Simulation summary

GGA-PBEsol gives a substitutional gallium impurity at the platinum site in pyrite-type PtSb2 (space group Pa-3) (substitution level 1/8) a density of states within about 0.4 eV of the Fermi energy of 0.302 states/eV per atom.

SevenNet-l3i5 (machine-learned potential) gives the (110) surface of Li2GeO3 (space group Cmc21) (14.3 Å film) a specific surface energy of 0.87 J/m^2.

LDA gives a neutral tungsten monovacancy in hexagonal MoWTe4 (space group P-6m2) (relative to the pure elements, supercell of 24 atoms) (remark: doubtful: it includes the strain energy of another functional's geometry) a defect formation energy of 2.71 eV.

r²SCAN+rVV10 gives neutral antisite molybdenum on the titanium sublattice in hexagonal MoTiS4 (space group P-6m2) (relative to the pure elements, supercell of 24 atoms) (remark: doubtful: it includes the strain energy of another functional's geometry) a defect formation energy of 1.71 eV.

MACE-MPA-0 (machine-learned potential) gives trigonal InAgAu3 (space group P3m1) a stiffness matrix element C11 of 92.00 GPa, a stiffness matrix element C12 of 86.50 GPa, a stiffness matrix element C13 of 59.99 GPa, a stiffness matrix element C33 of 129.6 GPa and a stiffness matrix element C44 of 9.00 GPa.

PET-OMat-S (machine-learned potential) predicts that monoclinic Zr7HfC8 (space group C2/m) has an incompressibility of 220 GPa.

GGA-PBEsol gives a neutral Si interstitial in GeSi4 (space group R3m) (40-atom cell) a calculated HOMO-LUMO gap of 0.000 eV.

MACE-MPA-0 (machine-learned potential) gives the (110) surface plane of tetragonal Al2CuNi (space group P4/mmm) (8.2 Å thick) a specific surface energy of 1.23 J/m^2.

GGA-PBEsol predicts that the (010) surface plane of monoclinic Bi4PO4Cl (space group C2/m) (7.7 Å thick) has an electron affinity of 3.55 eV.

GGA-PBEsol gives a neutral aluminum monovacancy (next to 3 As and 1 P) in rhombohedral Al2PAs (space group R3m) (relative to the pure elements, supercell of 28 atoms) a defect formation energy of 4.19 eV.

GGA-PBE gives a two-dimensional (2D) nanosheet of Nb2PdSe3S3 a density of states within about 0.4 eV of the Fermi energy of 0.191 states/eV per atom and an alloy formation energy referenced to the corresponding PdNb2S6 and PdNb2Se6 sheets of -2.788 meV per atom.

HSE06@PBE gives a two-dimensional (2D) nanosheet of monoclinic Bi4Se5Te (space group C2/m) (N = 2 layers) an ionisation energy of 5.74 eV.